crystal, system, theory, remark, result
clean α-Al₂O₃(0001), "surface Al atom (bonded to 3 O, and to C of the adsorbate; 0.3 Å above the adsorbate-free surface's top heavy atom) beside intact adsorbed BMe3, θ = 0.73 nm⁻²", HSE06 ΔSCF on r2SCAN+rVV10 geometries, "its lab check passed, but had no case like this; its calibration, in a metal, may not carry over", "core-level Al 2p3/2 binding energy (from the vacuum level of the adsorbate-free surface, calibrated to one measured line) 78.98 eV"
wurtzite-structured Al₀.₆₇Sc₀.₃₃N(0001) thin film with ruthenium (0001) top and bottom electrodes shorted together, "8 cation planes thick, ordered alloy with zigzag chains of the rarer cation, hcp Ru strained to fit the film, abrupt single-domain model, with 1/3 N added for each outermost cation at its top interface, polarized toward the top interface", PBEsol on r2SCAN+rVV10 geometries, not checked against measurements, shift of the top interface's electron barrier from the stoichiometric interface's 0.14 eV
amorphous SiO2 with 4.1 OH per nm², "reaction O-SiMe2Cl* + H2O → O-SiMe2(OH)* + HCl (co-reactant's ligand exchange; following O-H* + SiMe2Cl2 → O-SiMe2Cl* + HCl; the grafted Si is bonded to one O of the surface), 1.45 nm² cell", transition-state theory on HSE06-D3(BJ)//r2SCAN+rVV10, r2SCAN+rVV10 missed its lab check on barriers; one patch of a glass that a learned potential made, "log10 of the rate constant of crossing the barrier in s⁻¹ (from the adsorbed state, 300 °C) 0.6; log10 of the rate constant of crossing the barrier in s⁻¹ (from the adsorbed state, 400 °C) 1.9"
GaN (gallium nitride), "defect pair of boron substituting for gallium and a gallium monovacancy, charge -2, C1 symmetry, local vibrational mode: the highest of 5 found about its light atoms", r2SCAN, "the defect has a further local mode, which wasn't calculated", share of the mode's kinetic energy (on the defect's B) 0.48; share of the mode's kinetic energy (on an N 1.59 Å from the defect's B) 0.18; share of the mode's kinetic energy (on an N 1.66 Å from the defect's B) 0.06; share of the mode's kinetic energy (on an N 1.67 Å from the defect's B) 0.05; share of the mode's kinetic energy (on an N 1.65 Å from the defect's B) 0.04; angle of the motion from the c axis (for the defect's B) 67 degrees